According to PBE0-D3(BJ), the gas-phase reaction Co(MeCp)(CO)2 → Co(CO)2 + MeCp has a smallest Co-C interatomic distance to the leaving ligand in the reactant of 2.050 Å, a maximum Co-C distance to the leaving ligand in the reactant of 2.093 Å, a summed Wiberg-Mayer bond order to the departing ligand of 1.04, a net charge on the dissociating ligand in the undissociated reactant from Bader analysis of -0.21 e and an electronic dissociation energy to unrelaxed fragments of 436 kJ mol⁻¹.

At the PBE0-D3(BJ) level, the gas-phase reaction Co(MeCp)(chd) → Co(MeCp) + chd (chd: 1,3-cyclohexadiene) shows a smallest Co-C interatomic distance to the leaving ligand in the reactant of 1.953 Å, a maximum Co-C distance to the leaving ligand in the reactant of 2.001 Å, a summed Wiberg-Mayer bond order to the departing ligand of 1.80, a net charge on the dissociating ligand in the undissociated reactant from Bader analysis of -0.35 e and an electronic dissociation energy to unrelaxed fragments of 432 kJ mol⁻¹.

According to PBE0-D3(BJ), the gas-phase reaction CoCp(chd) → Co(chd) + Cp (chd: 1,3-cyclohexadiene) has a smallest Co-C interatomic distance to the leaving ligand in the reactant of 2.034 Å, a maximum Co-C distance to the leaving ligand in the reactant of 2.098 Å, a summed Wiberg-Mayer bond order to the departing ligand of 1.20, a net charge on the dissociating ligand in the undissociated reactant from Bader analysis of -0.32 e and an electronic dissociation energy to unrelaxed fragments of 468 kJ mol⁻¹.

At the PBE0-D3(BJ) level, the gas-phase reaction CoCp(C2H4)2 → Co(C2H4)2 + Cp shows a smallest Co-C interatomic distance to the leaving ligand in the reactant of 2.058 Å, a maximum Co-C distance to the leaving ligand in the reactant of 2.092 Å, a summed Wiberg-Mayer bond order to the departing ligand of 1.16, a net charge on the dissociating ligand in the undissociated reactant from Bader analysis of -0.27 e and an electronic dissociation energy to unrelaxed fragments of 412 kJ mol⁻¹.